- Hg6SSe5 [No. 146]: SevenNet-l3i5 (machine-learned potential) (remark: without LO-TO splitting) highest optical phonon frequency at Γ 221 cm-1
- L12 Pd3Fe, +1.2% biaxial strain in the (001) plane: PBE V/N 14.8 Å^3/atom
- C [Fd-3m], +3% biaxial strain in the (001) plane: PBEsol E_strained − E_unstrained 34.84 meV/atom, direction-averaged in-plane stress σip (positive for tension) 31.52 GPa
- GeBi2In2Te7 [No. 164]: rVV10 min. optical phonon freq. at Γ (imag. as negative) -63.87 cm-1
- ordered AlAs0.5Sb0.5 [No. 115], -3% uniaxial strain along [100], other dimensions held: GW (G0W0@PBEsol) computed electronic band gap 1.08 eV
- cubic PbHfO3 [Pm-3m]: MS2 reciprocal of the direction-averaged inverse hole effective mass 0.458 m0
- TeBr2 [P42/mnm], at 2 GPa: rev-vdW-DF2 V/N 35.6 Å^3/atom
- strontium bismuth oxide SrBi2O6 [No. 162]: HSE06@PBE computed electronic band gap 2.81 eV [measured: optical gap = 2.0 eV (diffuse reflectance)]
- Ti3SiO8 [No. 12], -1% biaxial strain in the (001) plane: rigid-ion Morse (force field) V/N 9.8 Å^3/atom
- ordered Cd0.25Zn0.75Se0.5Te0.5 [No. 6]: LDA V/N 25.6 Å^3/atom
- CuBiNH [No. 160]: rev-vdW-DF2 computed minimum vertical band gap 0.430 eV
- yttrium aluminum gallium nitride YAl2GaN4 [No. 139]: PBEsol theoretical density 5.307 g/cm3, average distance from each atom to its closest neighbor 2.033 angstrom, a 4.505 angstrom, c-axis length 8.283 angstrom, average distance from the Al site to its 6 nearest neighbors 2.195 angstrom
- ordered AlP0.5As0.5 [No. 160], +3% biaxial strain in the (0001) plane: GW (G0W0@PBE) computed electronic band gap 1.96 eV
- cesium vanadium oxide Cs4V2O5 [No. 15]: r2SCAN magnetic moment 0.00 Bohr magnetons per atom
- CdAlGaS4 [I-4], -1% biaxial strain in the (110) plane: rev-vdW-DF2 electron band mass 0.23 m0
- ordered Sc0.5Ga0.25Al0.25N [No. 8], -4.5% biaxial strain in the (001) plane: PBE a 9.769 angstrom, lattice parameter b 2.945 angstrom, c-axis length 5.705 angstrom, theoretical density 4.928 g/cm3, average distance from each atom to its closest neighbor 2.038 angstrom, minimum first-shell coordination distance d_min of N 1.963 angstrom